First-principles data

MACE-MPA-0 (machine-learned potential) run on tetragonal CdZr₄ (space group I4/mmm, No. 139) finished: bulk elastic modulus = 85 GPa
GGA-PBEsol run on tetragonal ordered Cs₀.₅Rb₀.₅HBr₂ (space group I422, No. 97) finished: bulk elastic modulus = 11 GPa
PET-OMat-S (machine-learned potential) run on monoclinic Pt₂Co₃Rh (space group P2/m, No. 10) finished: bulk elastic modulus = 106 GPa
PET-OMat-S (machine-learned potential) run on Sc3Ru2Au (space group Cmmm) finished: bulk elastic modulus = 128 GPa
GGA-PBEsol run on AgHg2InS4 (space group I-42m) finished: bulk elastic modulus = 62 GPa
MACE-MPA-0 (machine-learned potential) run on tetragonal ZnAgY₄ (space group P4/mmm, No. 123) finished: bulk elastic modulus = 49 GPa
SevenNet-l3i5+D3(BJ) (machine-learned potential) run on orthorhombic ordered Mg₀.₂₅Zn₀.₇₅F₂ (space group Immm, No. 71) finished: bulk elastic modulus = 102 GPa
PET-OMAD-S (machine-learned potential) run on Ir3Sn2Pb (space group R32) finished: bulk elastic modulus = 154 GPa
GGA-PBEsol run on monoclinic ordered K₀.₅Na₀.₅CuTe₀.₅Se₀.₅ (space group C2/m, No. 12) finished: bulk elastic modulus = 38 GPa
BEEF-vdW run on trigonal In₃AuPd₂ (space group P3̄m1, No. 164) finished: bulk elastic modulus = 81 GPa
PET-MAD-S 1.6 (machine-learned potential) run on trigonal ordered AuIn₀.₇₅Ga₀.₂₅O₂ (space group P3̄m1, No. 164) finished: bulk elastic modulus = 145 GPa
HISS run on rhombohedral BeK₂Rb₂As₂ (space group R3̄m, No. 166) finished: bulk elastic modulus = 16 GPa